Calculated properties

Compound & Space group & System & Theory & Remark & Result \\
\hline
La2AlLuO6 & Pm & +2% uniaxial strain along [001] & DFT (PBEsol) & - & distance from O to its farthest first-shell neighbor 2.456 Å; ⟨ε_⊥⟩ -0.615 % \\
Sc2InGa2N5 & P1 & - & GAM & doubtful: it includes the strain energy of another functional's geometry & relative energy vs. C2/m ordering 1.217 meV/atom \\